DFT-PBEsol run on tetragonal Sc₄FePt [P4/mmm] finished: reflectance at 589 nm = 48.88 %, refractive index n (λ = 589 nm) = 2.485, refractive index n (λ = 193 nm) = 1.148, Im(ñ) at 193 nm = 2.240
DFT-r2SCAN run on orthorhombic Ti₃Co₂PdSi₃ [Amm2] finished: reflectance at 589 nm = 54.11 %, refractive index n (λ = 589 nm) = 3.433, refractive index n (λ = 193 nm) = 1.920, Im(ñ) at 193 nm = 1.911
DFT-HSE06 run on tetragonal ordered GaP₀.₇₅As₀.₂₅ [I4̄2m], using the Ga₄P₃Sb cell parameters (remark: doubtful: the k-mesh, or the interpolation on it, may be too coarse) finished: reflectance at 589 nm = 30.20 %, refractive index n (λ = 589 nm) = 3.438, Im(ñ) at 589 nm = 0.073
DFT-PBEsol run on YCoIn5 [P4/mmm] finished: reflectance at 589 nm = 64.56 %, refractive index n (λ = 589 nm) = 3.989, Im(ñ) at 589 nm = 4.487, refractive index n (λ = 193 nm) = 0.769, Im(ñ) at 193 nm = 2.275
DFT-PBEsol run on antiperovskite Sr₃GeO [Pnma], P = 4 GPa finished: reflectance at 589 nm = 43.40 %, refractive index n (λ = 589 nm) = 3.692, Im(ñ) at 589 nm = 2.019, refractive index n (λ = 193 nm) = 1.220, Im(ñ) at 193 nm = 1.245
DFT-PBEsol run on cubic TiNi₄Cu [F4̄3m], P = 10 GPa finished: reflectance at 589 nm = 61.96 %, refractive index n (λ = 589 nm) = 2.799, Im(ñ) at 589 nm = 3.872, refractive index n (λ = 193 nm) = 0.792, Im(ñ) at 193 nm = 2.018
OFR2 run on monoclinic SbTeSe₃ [P2₁/m], P = 3 GPa (remark: doubtful: the cell's symmetry or starting geometry may have kept it from a lower structure) finished: reflectance at 589 nm = 46.59 %, refractive index n (λ = 589 nm) = 3.345, Im(ñ) at 589 nm = 2.484, refractive index n (λ = 193 nm) = 1.087, Im(ñ) at 193 nm = 1.661
DFT-r2SCAN run on tetragonal ordered Nb₀.₃₇₅Ta₀.₆₂₅ [P4/mmm], using the V₃Ta₅ cell parameters finished: reflectance at 589 nm = 55.09 %, refractive index n (λ = 589 nm) = 2.139, refractive index n (λ = 193 nm) = 1.694, Im(ñ) at 193 nm = 3.712
DFT-r2SCAN run on tetragonal Hf₃Mn₂Ag [P4/mmm], P = 5 GPa finished: reflectance at 589 nm = 49.43 %, refractive index n (λ = 589 nm) = 3.829, Im(ñ) at 589 nm = 2.640, refractive index n (λ = 193 nm) = 1.699, Im(ñ) at 193 nm = 2.509
HSE06+BSE run on orthorhombic Y₃GaO₆ [Cmc2₁], P = 2.5 GPa finished: reflectance at 589 nm = 11.90 %, refractive index n (λ = 589 nm) = 2.053
DFT-PBEsol run on orthorhombic Hf₃GeO [Cmcm], [100] axis strained uniaxially by -2.4% finished: reflectance at 589 nm = 49.12 %, refractive index n (λ = 589 nm) = 3.159, Im(ñ) at 589 nm = 2.746, refractive index n (λ = 193 nm) = 1.813, Im(ñ) at 193 nm = 1.865
HSE06+BSE run on GeZrO3 [P4mm] finished: reflectance at 589 nm = 18.71 %, refractive index n (λ = 589 nm) = 2.525
DD-RSH-CAM run on Cs4Sr2Cl4IBr3 [Amm2] (remark: doubtful) finished: reflectance at 589 nm = 4.996 %, refractive index n (λ = 589 nm) = 1.576, Im(ñ) at 589 nm = 0.000, Im(ñ) at 193 nm = 0.000
DFT-PBEsol run on trigonal In₂Al₄PSb₅ [P3m1] finished: reflectance at 589 nm = 41.86 %, refractive index n (λ = 589 nm) = 4.570, Im(ñ) at 589 nm = 0.647, refractive index n (λ = 193 nm) = 0.806, Im(ñ) at 193 nm = 2.211
DFT-r2SCAN run on tetragonal Ti₂Co₈Zn₃InGa₂ [I4/mmm], using the Ti₂Rh₈Zn₃InGa₂ cell parameters finished: reflectance at 589 nm = 55.56 %, refractive index n (λ = 589 nm) = 3.413, Im(ñ) at 589 nm = 3.353, refractive index n (λ = 193 nm) = 1.538, Im(ñ) at 193 nm = 2.149
DFT-r2SCAN run on orthorhombic GaBSbAs [Pmm2] finished: reflectance at 589 nm = 37.53 %, refractive index n (λ = 589 nm) = 4.113, Im(ñ) at 589 nm = 0.439, refractive index n (λ = 193 nm) = 1.261, Im(ñ) at 193 nm = 2.781
HSE06+BSE run on rhombohedral SnZnSi₂O₆ [R3], using the SnZnGe₂O₆ cell parameters finished: reflectance at 589 nm = 11.86 %, refractive index n (λ = 589 nm) = 2.050
DFT-PBEsol run on monoclinic Hf₂CN [C2/m] (remark: doubtful: two programs disagree under PBEsol) finished: reflectance at 589 nm = 34.29 %, Im(ñ) at 589 nm = 1.597, Im(ñ) at 193 nm = 2.043
DFT-r2SCAN run on tetragonal YFeGa [P4/nmm] finished: reflectance at 589 nm = 48.47 %, refractive index n (λ = 589 nm) = 2.586, refractive index n (λ = 193 nm) = 1.564, Im(ñ) at 193 nm = 1.903
DFT-r2SCAN run on rhombohedral W₈SiC₃ [R3̄m] finished: reflectance at 589 nm = 53.47 %, refractive index n (λ = 193 nm) = 1.893
DFT-PBEsol run on orthorhombic TaTi₃C₂Ge₂ [Pmm2] finished: reflectance at 589 nm = 49.39 %, refractive index n (λ = 589 nm) = 3.806, Im(ñ) at 589 nm = 2.642, refractive index n (λ = 193 nm) = 1.581, Im(ñ) at 193 nm = 2.540
revTPSS run on tetragonal VCrIr₆ [P4/mmm] finished: reflectance at 589 nm = 66.92 %, refractive index n (λ = 589 nm) = 4.600, Im(ñ) at 589 nm = 4.926, refractive index n (λ = 193 nm) = 1.000, Im(ñ) at 193 nm = 2.171
rev-vdW-DF2 run on orthorhombic HfS₅ [Cmcm] (remark: doubtful) finished: reflectance at 589 nm = 37.91 %, Im(ñ) at 589 nm = 1.678
r2SCANh run on 4H-Ge [P63/mmc], +3% shear strain between [11-20] and [1-100] (remark: doubtful: the k-mesh, or the interpolation on it, may be too coarse) finished: reflectance at 589 nm = 41.50 %, refractive index n (λ = 589 nm) = 4.579 [experiment: unstrained Ge (amorphous): refractive index 4 (long-wavelength limit)]